Calculated properties

compound	symmetry	theory	formation enthalpy [eV per atom]
Cu5TeS4	R-3m	r2SCAN+rVV10	-0.23